{"compound": "NaNiO2", "space_group": "P2/c", "system": "on the lattice of NaMnO2", "method": "DFT (PBEsol)", "mean distance to the closest neighbouring atom [angstrom]": 1.992, "average distance from the Ni site to its 4 nearest neighbors [angstrom]": 1.874}
{"compound": "ScNiPd3In", "space_group": "R3m", "method": "DFT (PBEsol)", "theoretical density [g/cm^3]": 9.378, "mean distance to the closest neighbouring atom [angstrom]": 2.638, "unit-cell parameter a [angstrom]": 5.243, "length of lattice vector c [angstrom]": 12.00, "average distance from the Sc site to its 16 nearest neighbors [angstrom]": 3.041}
{"compound": "C₂₂H₂₅Br₂NO₂S₂Pb", "space_group": "P1̄", "method": "DFT (PBEsol)", "remark": "doubtful: it includes the strain energy of another functional's geometry", "E_f [eV/atom]": -0.06}
{"compound": "CoNbPtRu", "space_group": "Pmmm", "system": "(001) biaxial strain, ε = +3%", "method": "SCAN", "D(E) averaged from about 0.2 eV below to about 0.2 eV above E_F [states/eV per atom]": 0.688, "mean Fermi speed [10⁵ m/s]": 3.597}